Relaxed structures from a DFT study of Zn on Al's site near the interface of amorphous Al2O3 on amorphous InGaZnO4

They can include metastable forms and reference structures, such as a clean host or a free molecule. Learned potentials proposed many of the starting structures, and made any amorphous part.

A periodic cell (Al103Ga40In40O316Zn41, net moment 1 μB), relaxed in HSE06:
540
Lattice="11 11 0 -11 11 0 0 0 25.6374" pbc="T T T"
O -3.419 9.473 0.217
O 7.583 9.481 0.203
O 0.269 9.919 0.219
O 0.264 20.912 0.233
Ga -2.672 3.746 0.301
Ga -2.713 14.761 0.303
In 2.586 3.964 0.478
In 2.592 14.957 0.486
O -5.289 7.198 0.648
O 5.684 7.245 0.604
Zn -4.091 11.232 0.647
Zn 6.906 11.231 0.663
Zn -7.456 11.554 0.671
Zn 3.553 11.553 0.657
In 3.578 7.541 1.05
In -1.591 9.078 1.047
Ga -5.308 16.35 1.041
In -1.594 20.076 1.049
Ga -5.305 5.315 1.08
O -2.019 5.328 1.083
In -0.046 6.139 1.14
In -7.41 7.523 1.067
O 1.394 7.714 1.095
O -2.017 16.328 1.071
O 1.406 18.716 1.127
O -5.136 14.233 1.161
O 5.835 14.239 1.194
In -0.036 17.136 1.161
O 3.842 5.419 1.257
O 3.841 16.402 1.285
O -1.9 2.685 1.626
Zn 0.006 2.89 1.636
O -7.656 9.82 1.585
O 3.342 9.822 1.578
O -7.932 13.224 1.631
O 3.063 13.215 1.631
O -1.924 13.687 1.607
Zn -0.015 13.891 1.608
O 0.4 0.956 1.738
O 0.395 11.962 1.718
Zn -9.534 9.649 1.829
Zn 1.464 9.647 1.814
O 0.931 4.486 2.179
O 0.92 15.471 2.187
O -5.181 11.294 2.319
O 5.806 11.293 2.322
O -1.336 7.535 2.517
O -2.185 10.565 2.482
O 8.808 10.561 2.488
O -1.342 18.534 2.52
Ga -5.176 13.116 2.557
Ga 5.816 13.11 2.578
O -4.62 16.593 2.833
O -4.618 5.574 2.868
Zn -2.553 5.799 2.936
Zn -2.56 16.801 2.922
O -6.702 7.706 3.074
O 4.3 7.71 3.063
Ga -0.621 11.293 3.081
Ga 10.372 11.289 3.091
Ga -8.143 13.027 3.429
Ga 2.851 13.022 3.43
Zn -2.142 2.857 3.528
O 0.418 9.723 3.484
In -6.722 9.883 3.464
In 4.276 9.884 3.459
Zn -2.141 13.862 3.516
O 0.412 20.72 3.493
O 1.078 6.723 3.701
O 1.067 17.712 3.706
O 7.171 13.046 3.823
O -3.83 13.055 3.815
Ga -0.245 7.975 3.947
O -6.387 13.672 3.87
O 4.605 13.665 3.888
Ga 1.364 4.878 3.962
Zn -5.991 15.681 3.961
Zn 5.001 15.676 3.99
Ga 1.356 15.868 3.969
Ga -0.252 18.972 3.953
In -3.611 10.912 4.129
In 7.39 10.909 4.145
O 2.908 11.348 4.122
O -8.087 11.353 4.125
O -1.696 4.551 4.269
Zn 2.896 7.119 4.262
In -4.98 7.334 4.288
In 6.017 7.339 4.289
O -1.704 15.558 4.257
Zn 2.886 18.116 4.262
O 1.648 3.009 4.356
O -4.965 9.391 4.401
O 6.031 9.394 4.404
O 1.65 14.003 4.366
O -0.88 1.452 4.492
O -0.88 12.455 4.481
O 3.224 5.181 4.555
O 3.214 16.18 4.568
O -3.104 6.907 5.012
Zn -9.383 10.182 5.029
Zn 1.617 10.177 5.031
O -3.109 17.915 5.018
O -8.025 8.83 5.124
O 2.979 8.83 5.128
O -2.249 10.073 5.503
O 8.754 10.076 5.517
Ga -5.29 13.409 5.497
Ga 5.701 13.402 5.516
O -4.826 15.214 5.514
O 6.172 15.203 5.535
Zn 0.134 2.961 5.67
O -0.371 8.114 5.74
Zn 0.133 13.952 5.674
O -0.373 19.111 5.745
O 0.867 4.914 5.879
O -4.425 11.879 5.937
O 6.571 11.875 5.949
O 0.856 15.906 5.885
In -2.756 5.012 5.958
In -2.759 16.017 5.952
O -5.942 6.839 6.12
O 5.054 6.843 6.122
In 2.797 4.037 6.365
In 2.788 15.035 6.377
In -1.226 11.538 6.49
In 9.78 11.541 6.503
In -2.343 8.233 6.573
O -6.855 13.326 6.578
O 4.135 13.322 6.591
In -2.341 19.236 6.587
Zn 0.283 6.543 6.716
O -10.17 10.739 6.723
O 0.826 10.736 6.724
Zn 0.278 17.538 6.72
In -7.131 8.294 6.931
In 3.869 8.299 6.938
O -1.261 2.603 7.041
O -1.265 13.595 7.037
Zn -8.252 11.942 7.106
Zn 2.741 11.938 7.118
O 1.499 2.539 7.181
O 1.493 13.534 7.188
O -6.843 10.392 7.291
O 4.154 10.394 7.301
Zn -5.368 5.397 7.386
O -1.603 6.31 7.368
Zn -5.369 16.4 7.383
O -1.609 17.306 7.37
O 1.733 7.696 7.614
O 1.735 18.692 7.606
In -4.628 10.821 7.667
In 6.372 10.824 7.684
O -3.564 4.436 7.789
O -3.94 8.816 7.807
O 7.057 8.819 7.819
O -3.57 15.431 7.78
Ga 0.822 9.309 7.921
Ga 0.822 20.306 7.911
O 3.989 4.496 8
O 3.987 15.496 8.006
O -2.561 11.42 8.15
O 8.442 11.425 8.161
In -2.911 13.556 8.509
In 8.089 13.561 8.514
Ga -6.585 13.721 8.557
Ga 4.411 13.719 8.562
O -0.868 20.05 8.63
O -0.865 9.057 8.651
O -4.917 12.891 8.657
O 6.082 12.894 8.66
In 0.249 3.02 8.808
In 0.244 14.014 8.813
Zn -2.435 5.513 9.013
O -6.802 8.327 9.024
O 4.199 8.329 9.032
Zn -2.444 16.505 9.012
O -7.663 12.168 9.106
O 3.333 12.169 9.117
Ga -7.112 10.221 9.182
Ga 3.887 10.224 9.193
O -5.088 6.112 9.277
O 5.912 6.111 9.277
O -9.023 9.768 9.343
O 1.977 9.768 9.352
O -0.03 1.092 9.539
O -1.553 3.794 9.636
Zn 2.252 7.593 9.583
In -4.706 8.138 9.641
In 6.293 8.138 9.65
O -0.033 12.09 9.551
O -1.559 14.788 9.634
Zn 2.252 18.593 9.576
O -5.3 10.382 9.782
O 5.696 10.39 9.796
O 1.661 3.897 10.023
In -1.632 10.92 9.986
In 9.367 10.939 10.003
O 1.667 14.892 10.015
Ga -1.013 7.903 10.149
Zn -9.328 11.513 10.133
Zn 1.668 11.509 10.147
Ga -1.017 18.899 10.127
O -2.673 7.056 10.224
O -2.675 18.051 10.222
Ga 4.696 5.296 10.371
O 0.484 6.92 10.401
O -6.493 14.438 10.372
O 4.512 14.434 10.376
Ga 4.695 16.293 10.367
O 0.481 17.918 10.387
Zn -4.859 12.235 10.556
Zn 6.131 12.25 10.568
O -2.907 12.495 10.59
O 8.084 12.513 10.591
O 3.216 6.428 10.773
O 3.214 17.427 10.764
Ga 2.862 3.023 11.195
Ga 2.863 14.018 11.194
O -1.253 9.369 11.311
O -1.255 20.365 11.292
In 1.183 5.32 11.616
In 1.185 16.317 11.6
In -1.804 2.854 11.732
O -8.821 12.411 11.715
O 2.183 12.409 11.723
In -1.8 13.832 11.74
O -5.112 8.482 11.95
O -7.624 9.356 11.862
O 3.373 9.358 11.873
O -5.562 5.93 12.028
O 5.442 5.932 12.031
Zn -3.462 6.268 11.97
Ga -6.78 7.515 11.984
Ga 4.218 7.518 11.993
O 5.884 8.488 11.954
Zn -3.457 17.258 11.972
O -5.749 12.211 12.238
O -0.052 3.686 12.275
O 5.247 12.22 12.255
O -0.041 14.668 12.258
O -2.889 4.515 12.4
Zn -6.014 10.326 12.414
Zn 4.98 10.334 12.419
O -2.884 15.503 12.394
O 2.837 4.258 12.524
O 2.838 15.261 12.515
O -0.878 1.078 12.765
O -0.867 12.083 12.803
Ga 0.943 1.251 13.056
Ga -1.209 8.928 13.108
Ga 0.955 12.259 13.074
Ga -1.21 19.92 13.085
O -2.709 7.75 13.212
O -2.713 18.751 13.202
Ga -8.72 9.099 13.346
Zn 4.357 4.895 13.439
O 0.541 8.27 13.441
Ga 2.284 9.103 13.362
Zn 4.349 15.899 13.438
O 0.537 19.262 13.425
O 3.274 7.351 13.535
O 3.269 18.347 13.522
O 0.587 16.598 13.638
O 0.59 5.605 13.657
Ga -5.067 13.027 13.698
Ga 5.921 13.039 13.719
Ga -4.321 8.427 13.762
Ga 6.677 8.433 13.759
O -3.218 13.168 13.78
O 7.773 13.175 13.781
O -9.479 10.733 13.927
O 1.537 10.744 13.941
O -5.126 14.829 14.027
O 5.872 14.845 14.034
Al 0.077 14.975 14.046
Al -3.246 4.049 14.062
Al 0.064 3.985 14.069
O -4.767 10.173 14.076
O 6.228 10.177 14.086
Al -3.24 15.041 14.058
O 0.991 2.501 14.347
O 1.043 13.526 14.349
O -1.515 9.931 14.593
O 9.485 9.936 14.563
Al 0.644 17.961 14.65
Al 0.647 6.971 14.667
O -1.562 3.791 14.841
In -1.697 12.063 14.797
In 9.303 12.067 14.768
O -1.542 14.786 14.827
O -3.524 5.567 15.047
O -3.526 16.566 15.029
O -7.911 9.212 15.128
O 3.09 9.211 15.145
O -5.257 7.593 15.221
O 5.744 7.599 15.226
Al -7.361 7.491 15.336
O 4.136 5.683 15.363
Al 3.646 7.493 15.351
O -5.68 12.441 15.384
O 5.318 12.449 15.41
O 4.127 16.685 15.358
O -0.801 7.234 15.617
O -0.81 18.224 15.59
Al -9.075 10.419 15.671
Al 1.934 10.429 15.684
Al -4.82 10.918 15.675
Al 6.179 10.924 15.685
O 1.97 17.754 15.746
O 3.075 3.378 15.835
Al -5.168 5.662 15.821
O 1.978 6.749 15.758
Al -5.159 16.664 15.828
O 3.086 14.39 15.875
Al -1.177 19.962 16.005
Al 1.401 2.505 16.093
O 0.659 4.243 16.08
Al 2.45 5.02 16.082
Al -2.364 6.489 16.068
Al -1.173 8.973 16.05
Al 1.427 13.507 16.105
O 0.679 15.254 16.109
Al 2.455 16.035 16.104
Al -2.372 17.483 16.061
O -3.176 11.285 16.221
O 7.831 11.303 16.209
O -8.771 11.979 16.326
O -2.812 8.245 16.372
O 8.191 8.253 16.353
O 0.445 9.679 16.406
O 2.263 11.979 16.353
Al -6.399 13.751 16.425
O 0.437 20.651 16.394
O -0.493 1.85 16.474
O -0.447 12.862 16.462
Al 4.593 13.74 16.474
Al -1.147 14.57 16.648
Al -1.175 3.567 16.662
O -5.482 9.74 16.794
O 5.521 9.747 16.81
O -5.235 15.086 16.79
O 5.747 15.087 16.798
Al -4.497 8.207 16.924
Al 6.507 8.215 16.909
O -2.063 5.137 17.198
O -2.9 13.775 17.188
O 8.085 13.814 17.231
O -2.055 16.124 17.172
O 3.955 7.649 17.319
O -7.042 7.653 17.297
O -4.31 17.391 17.344
O -4.339 6.378 17.357
Al -3.711 4.324 17.624
Al -3.679 15.277 17.609
O -8.294 10.146 17.711
Al 7.929 12.163 17.743
O 2.497 5.167 17.842
Al -6.824 9.302 17.843
O 2.726 10.138 17.759
Al -3.102 12.138 17.765
Al 4.195 9.291 17.889
O -6.717 12.923 17.936
O 2.525 16.206 17.872
O 4.278 12.925 17.998
O 1.519 2.558 18.07
Al 0.97 9.581 18.124
O 1.547 13.573 18.085
Al 0.965 20.563 18.107
Al -8.379 12.042 18.155
Al 2.633 12.026 18.198
Al 2.677 6.841 18.301
Al 2.738 17.867 18.344
O -0.695 3.495 18.504
O 1.319 7.915 18.498
O -0.677 14.507 18.492
O -0.811 9.107 18.62
O -4.521 11.534 18.641
O 6.494 11.587 18.6
Al -0.117 12.794 18.634
Al 1.161 15.294 18.648
O 1.373 18.925 18.57
O -0.792 20.074 18.632
Al -0.134 1.772 18.654
Al 1.141 4.283 18.654
O -4.283 8.489 18.707
O 6.743 8.515 18.692
O -10.158 11.191 18.848
O 0.864 11.229 18.835
O -1.683 11.818 18.754
O 9.287 11.777 18.798
O 0.112 5.725 18.909
O 0.127 16.724 18.937
Al -3.798 6.784 19.135
Al -3.772 17.802 19.101
Al -1.548 5.041 19.216
Al -1.545 16.017 19.224
O -3.533 4.746 19.333
O -2.063 6.829 19.306
Al -0.316 7.426 19.268
O -3.464 15.643 19.314
O -2.047 17.81 19.303
Al -0.298 18.414 19.295
Al -5.893 12.499 19.473
Al 5.097 12.502 19.543
O -6.467 9.343 19.629
Al 6.403 10.092 19.641
O 4.644 9.465 19.654
Al -1.543 10.318 19.67
Al 9.46 10.256 19.69
Al -4.64 9.964 19.784
O 3.301 6.668 19.919
O -7.675 11.875 19.89
O 3.374 11.813 19.969
O 3.469 17.736 19.954
O 6.055 6.31 20.296
O -5.045 6.4 20.346
O 1.902 15.239 20.35
O 1.846 4.209 20.363
O 0.42 1.906 20.456
O 7.95 9.93 20.508
O -3.034 10.167 20.5
O 0.444 12.934 20.458
O -5.022 13.786 20.458
O 5.961 13.854 20.454
Zn 4.81 7.641 20.733
Al -6.157 7.769 20.737
O 1.922 9.701 20.739
Al -10.065 11.196 20.728
Al 0.93 11.215 20.717
Al -4.802 15.593 20.768
Al 6.155 15.656 20.793
O -1.241 4.716 20.948
O -8.974 9.754 20.851
Al -7.27 10.457 20.946
O -5.445 11.344 20.875
O 5.798 11.396 20.909
O 0.076 7.453 21.002
Al 3.62 10.274 20.986
O -1.232 15.708 20.963
O 0.091 18.481 21.027
Al 2.918 5.44 21.063
O -0.618 10.443 21.116
O 10.37 10.425 21.147
Al 2.956 16.476 21.067
Al 1.273 2.977 21.494
O -4.813 8.782 21.457
Al 1.307 14.012 21.479
O 4.372 4.575 21.644
O 4.385 15.589 21.663
Al 0.051 5.772 21.807
Al 1.61 8.153 21.754
Al -4.406 12.651 21.814
Al 6.651 12.764 21.777
Al 0.057 16.778 21.816
Al 1.658 19.168 21.78
O -7.391 8.264 22
O 3.521 8.469 22.015
O 6.368 8.656 21.96
Al -3.422 9.617 22.128
O 1.827 17.288 22.149
O 1.819 6.285 22.172
Al 7.755 9.737 22.245
O -2.746 13.348 22.248
O 8.291 13.395 22.236
O -3.817 4.862 22.314
O -3.819 15.849 22.316
Al -2.115 4.223 22.415
Al -2.137 15.201 22.402
O 1.04 11.43 22.52
O -9.991 11.478 22.535
O -8.32 13.459 22.512
O 2.691 13.476 22.513
O 0.416 3.969 22.643
O 0.455 14.99 22.64
O 3.904 10.988 22.707
O -7.143 10.932 22.753
Al -0.406 10.248 22.877
Al -6.857 14.362 22.904
Al 4.156 14.362 22.915
Al -0.343 21.257 22.926
O -1.958 9.078 22.988
O -4.015 11.107 22.994
O -1.219 5.939 23.091
O 7.163 11.211 23.091
O -5.403 13.376 23.122
O 5.612 13.351 23.125
O -1.198 16.935 23.107
O -1.849 20.099 23.085
O 0.73 8.846 23.264
Al -8.527 11.859 23.313
Al 2.492 11.865 23.289
O 0.809 19.868 23.291
O -5.958 6.476 23.603
O 5.031 6.553 23.564
Al -6.846 7.936 23.627
Al 4.137 8.02 23.589
Al -4.422 5.766 23.72
Al -5.653 10.85 23.72
Al 5.409 10.973 23.662
Al -4.443 16.8 23.685
Al -1.717 7.468 23.756
Al 8.64 12.669 23.847
Al -1.698 18.448 23.793
Al -2.295 12.737 23.861
O 5.425 9.22 24.136
O -1.693 3.545 24.216
O -3.411 7.162 24.196
O -5.629 9.146 24.241
O -0.997 11.545 24.165
O 10.004 11.555 24.193
O -1.686 14.547 24.197
O -3.394 18.159 24.209
Al 0.09 3.919 24.337
Al 0.101 14.941 24.326
O -6.936 14.485 24.671
O 4.081 14.485 24.677
O 2.85 8.129 24.758
O 2.849 19.055 24.772
O 2.152 11.546 24.946
Al 1.045 8.411 24.997
O -8.864 11.531 24.966
Al -5.289 13.652 25.013
Al 5.729 13.68 25.046
Al 1.063 19.396 25.023
O -4.316 4.607 25.104
Al 6.559 8.251 25.138
O -4.329 15.649 25.087
O 0.995 5.131 25.212
O -0.735 7.67 25.225
Al -4.44 8.224 25.184
O -5.809 11.818 25.215
O 5.206 11.836 25.214
O -3.499 12.97 25.164
O 7.502 12.982 25.201
O 1.01 16.13 25.227
O -0.705 18.651 25.247
O 0.573 13.574 25.327
O 0.59 2.575 25.35
Al 0.433 0.752 25.508
Al 0.446 11.749 25.485
